Computed values

Na3TaS4 in P-43m was studied in HSE06, where its theoretical smallest direct gap equals 4.187 eV.
Within PBEsol, BaZnBO3F in P-6, #174 (+2% isotropic strain within the (11-20) plane) is found to have a theoretical smallest direct gap of 4.088 eV.